Computed values

* tetragonal (P42/nmc) ZrO2 with Y on 6.25% of the cation sites and compensating vacancies on 1.56% of the O sites, clamped to the polar phase's (001) plane at -1% biaxial strain, in its own lowest orientation, one quasi-random Zr30Y2O63 cell: r2SCAN+rVV10 (remark: not checked against measurements) mean optical permittivity 5.02
* polar orthorhombic (Pca21) ZrO2 with Mn on 9.38% of the cation sites and compensating vacancies on 4.69% of the O sites, stress-free, one quasi-random Zr29Mn3O61 cell, single domain, axis 1 the long one and 3 along the polarization as counted from fluorite: HSE06 hybrid DFT (remark: not checked against measurements; a more distorted form of the stress-free polar phase is lower) elastic constant C11 296 GPa, elastic constant C22 367 GPa, elastic constant C33 359 GPa, elastic constant C23 122 GPa, elastic constant C13 89 GPa, elastic constant C12 118 GPa
* HfO2:Y,Nb (3.12 and 3.12 cat%, respectively) in the monoclinic P21/c phase, zero stress, one Hf30YNbO64 special quasirandom structure (SQS): r2SCAN meta-GGA (remark: not checked against measurements) energy relative to the polar Pca21 phase -57.5 meV per formula unit
* elementary step *H2 + *F → *HF + *H on the Si-terminated (011) surface of IrSi (lattice parameters b < a < c): RPBE//rev-vdW-DF2 activation barrier from the separately adsorbed reactants 1.54 eV
* amorphous SiO2 with 4.1 F per nm², etch step (*O)2SiF2 + HF(g) → (*O)SiF3 + *OH (HF breaking the Si-O back bond), at the Si that starts bonded to F at 1.56, F at 1.58, O at 1.60 and O at 1.61 Å, whose 1.61 Å bond breaks, 1.45 nm² cell: transition-state theory on HSE06-D3(BJ)//r2SCAN+rVV10 (remark: r2SCAN+rVV10 missed its lab check on barriers; one patch of a glass that a learned potential made; one site of one small amorphous model; the surface is metastable, as it has a lower form) log10 of the rate of crossing the barrier in s⁻¹ (from the gas at 1 Torr, per free site, 25 °C) -11.6, log10 of the rate of crossing the barrier in s⁻¹ (from the gas at 1 Torr, per free site, 250 °C) -5.6, log10 of the rate of crossing the barrier in s⁻¹ (from the gas at 1 Torr, per free site, 600 °C) -2.4, log10 of the rate constant of crossing the barrier in s⁻¹ (from the adsorbed state, 25 °C) -4.7, log10 of the rate constant of crossing the barrier in s⁻¹ (from the adsorbed state, 250 °C) 2.3
* an interstitial O2 molecule in amorphous In-Ga-Zn oxide (In:Ga:Zn = 4:2:3), at a site beside a void where it rests at charge 0 as a triplet O2 molecule, with O bonded to no metal, and O bonded to no metal: r2SCAN meta-GGA (remark: a learned potential made the glass; not checked against measurements, and a related check on crystals missed; one site in one model) effective correlation energy U 0.45 eV
* wurtzite Al0.75Sc0.25N with 4.17% of the anions replaced by As, zero stress, one Al36Sc12N46As2 special quasirandom structure (SQS): HSE06 hybrid DFT longitudinal sound speed along c at open circuit 9.33 km/s
* surface step Rh(CH2CHCH2)3* + H* → Rh(CH2CHCH2)2* + CH3CHCH2* on an Rh(111) slab carrying 12.7 preadsorbed H atoms per nm², lateral cell area: 1.57 nm²: harmonic transition-state theory on r2SCAN+rVV10//rev-vdW-DF2 (remark: the same calculation in rev-vdW-DF2 missed its lab check on clean surfaces' barriers; the path may rise further; only an estimate, as no saddle converged; the slab's lower magnetic state isn't used; may be too fast, as any rise to the separated fragments isn't counted) log10 of the forward rate constant in s⁻¹ (200 °C, per site at unit coverages) 6.9, log10 of the forward rate constant in s⁻¹ (300 °C, per site at unit coverages) 7.8, log10 of the forward rate constant in s⁻¹ (400 °C, per site at unit coverages) 8.5
* As-site-doped InAs (F-43m) with 5.6×10²⁰ Se atoms per cm³ (3.12% of that sublattice), periodic dopant array, charge state q = 0, cell fixed to the undoped r2SCAN+rVV10 lattice, no SOC: LAK on r2SCAN geometries (remark: not checked against measurements; the sampled k-points may miss some valleys) Fermi level above the conduction band edge 1.190 eV
* atomic Cl adlayer on Al-terminated RuAl(100), lateral cell area: 1.07 nm²: rev-vdW-DF2 (remark: not checked against measurements; the surface itself rearranges; at best metastable in rev-vdW-DF2) mean formation energy per adsorbate (12.1 per nm², against Cl2(g)) -1.76 eV
* the reaction Ti(NH)I* → Ti(NH)* + I* on N/Ti-terminated TiN(100): optB88-vdW//rev-vdW-DF2 (remark: the same calculation in rev-vdW-DF2 missed its lab check; the top lies below the separated reactants or products) activation barrier from the adsorbed reactant 1.23 eV
* underdense amorphous InGaZnO4 of density 4.75 g/cm³, O atom (bonded to 3 In and 1 Zn at 2.07 to 2.45 Å), defect-free, melt-quenched sample 8: HSE06 on r2SCAN geometries (remark: such values missed their lab check; a learned potential made the glass) quadrupole coupling C_Q of ¹⁷O 2.73 MHz
* O at the (11-21)[1-100] symmetric tilt boundary in hexagonal close-packed Ru, interstitial, 2.39 solute atoms/nm²: r2SCAN + Landauer transport (remark: this method missed its lab check on pure metals' clean boundaries) specific resistance added to the clean boundary's 0.163 fΩ m², specific resistance 0.559 fΩ m², mean electron reflection probability 46.7 %, Landauer conductance per area 0.8353 ×10¹⁵ S/m²
* copper dialuminide (CuAl2) (space group I4/mcm), interstitial O (O_i) diffusion, highest TS for [001] diffusion, O–Al coordination number 3: r2SCAN meta-GGA (remark: rough, from a coarse k-mesh) relaxation volume 10.4 Å³
* gas-phase reaction BBr3(NHMe2) → BBr3 + HNMe2: a collision-limit estimate on ωB97M-V//PBE0-D3(BJ) (remark: not checked against measurements) log10 of an upper bound on the high-pressure rate constant in s⁻¹ (200 °C) 3.0, log10 of an upper bound on the high-pressure rate constant in s⁻¹ (300 °C) 5.8, log10 of an upper bound on the high-pressure rate constant in s⁻¹ (400 °C) 7.7
* aqueous protolytic equilibrium [Al(C3H3O4)(H2O)4]²⁺ ⇄ [Al(C3H2O4)(H2O)4]⁺ + H⁺, ligand, in any protonation state: malonate: ωB97M-V/SMD//B3LYP-D4 with no outer waters and a literature proton hydration energy (remark: this method missed its lab check; the method's mean absolute error on like measurements is 4.1 log units) pKa at 25 °C -6.6, standard Gibbs energy of reaction at 25 °C -37.8 kJ/mol
* CaCu4Al8 (space group I4/mmm), r2SCAN structure: LAK + Boltzmann transport with a constant mean free path (remark: the same calculation in r2SCAN missed its lab check) ordinary weak-field Hall coefficient at 295 K (negative if electron-like) (field along a) 5.40 ×10⁻¹⁰ m³/C, ordinary weak-field Hall coefficient at 295 K (negative if electron-like) (field along c) 0.284 ×10⁻¹⁰ m³/C, ordinary weak-field Hall coefficient at 295 K (negative if electron-like) (averaged over directions) 3.70 ×10⁻¹⁰ m³/C
* gaseous WOBr, name: bromooxotungsten: ωB97M-V without VV10//ωB97X-D3(BJ) (remark: not checked against measurements) mean static electronic polarizability 10.1 Å³
* zinc blende AlN doped with 8.33% Y on the cation sites, zero stress, one Al44Y4N48 special quasirandom structure (SQS): DFT-LDA (remark: not checked against measurements) energy relative to the wurtzite phase 63.3 meV per formula unit
* silver (Ag) (space group Fm-3m), (001)[100] shear loading, all other σij = 0: RPBE (remark: the same calculation in r2SCAN missed its lab check) ideal shear strength (first peak of the true stress) 2.47 GPa
* gas-phase dissociation GeH2(NHMe2) → GeH2 + HNMe2: r2SCAN-D4//ωB97X-D3(BJ) (remark: not checked against measurements) bond dissociation energy at 0 K 1.31 eV
* substitutional Ge at the Ru site 2.2 Å below the Ru/Si-terminated (110) surface of CsCl-type RuSi: RPBE on rescaled rev-vdW-DF2 geometries (remark: the same calculation in rev-vdW-DF2 missed its lab check on pure metals; metastable, as a structure with a displaced host atom lies lower) substitution energy (Ge taken from solid Ge, Ru returned to solid Ru) 3.17 eV, segregation energy (from the like site 4.2 Å deep, negative if this site is favored) -0.86 eV
* reaction 6 Al(CH3CH(CH2)CH3)3(g) + Ti(N(CH3)2)2Cl2(g) → TiAl2(s) + 2 Al(CH3CH(CH2)CH3)2(N(CH3)2)(g) + 2 Al(CH3CH(CH2)CH3)2Cl(g) + 5 CH3CH(CH3)CH3(g) + 5 CH3C(CH2)CH3(g): ωB97M-V with measured sublimation enthalpies and rev-vdW-DF2's formation energy of the solid (remark: this method missed its lab check) reaction enthalpy at 298 K -1.22 eV
* SiH2⁺ formation from an isolated Si2H4 molecule (e⁻ + Si2H4 → SiH2 + SiH2⁺ + 2e⁻), parent molecule: disilene: r2SCAN-D4//ωB97X-D3(BJ) (remark: not checked against measurements) thermochemical threshold energy at 0 K 11.86 eV